Measurements on LiI (Fm-3m) find an ionisation energy of 7.3 eV (photoemission threshold). According to r²SCAN+rVV10, the (1 1 0) facet of lithium iodide (LiI) (Fm-3m) (film 10.5 angstroms in thickness) has a VBM depth below vacuum of 5.98 eV.
According to DFT-r2SCAN, Ac4Cd4As3PO4 (I4mm) has a mass density of 7.922 g cm⁻³, a mean nearest-neighbor separation of 2.608 Å, a unit cell dimension a of 6.091 Å, a c-axis length of 18.96 Å, an average distance between P and its 4 nearest neighbours of 2.705 Å and an average distance between As and its 4 nearest neighbours of 2.770 Å.
At the DFT-HSE06 level, the (10-11) facet of magnesium lead fluoride (Mg2PbF6) (P-31m) (film 10.3 angstroms in thickness) shows a calculated energy gap of 6.34 eV.
According to MS0, the Nb_V defect in SrVSi2O7 (P2_1/m) (1-in-4 replacement) (remark: doubtful: the run may have ended in a false, metastable or unconverged electronic or spin state) has a calculated largest gap near EF of 1.520 eV and a calculated HOMO-LUMO gap of 1.016 eV.
At the AM05+U level, the V_F^× defect (site 2 of 2) in post-perovskite NaZnF3 (Cmcm) (30 atoms/cell) shows a calculated largest gap near EF of 3.592 eV and a calculated HOMO-LUMO gap of 0.179 eV.
At the BEEF-vdW level, In substituting for Si (site 3 of 5) in Ta3Si5C8 (Pm) (1 in 10) (remark: doubtful: it includes the strain energy of another functional's geometry) shows a substitutional energy of 1.44 eV.
At the SevenNet-l3i5 (machine-learned potential) level, As substituting for P in Ag2CuPSe4 (I-4) (1 in 5) shows a substitutional energy of 0.18 eV.
In experiments on GeSeTe (β), the density is 5.2 g/cm³ (phase obtained by shock compression). According to r²SCAN+D3(BJ), GeSeTe (C2/m) has a unit cell dimension a of 14.48 Å, a lattice parameter b of 3.735 Å, a c-axis length of 6.501 Å, a mass density of 5.291 g cm⁻³, a mean nearest-neighbor separation of 2.476 Å and a lattice angle β of the conventional cell of 94.24 deg.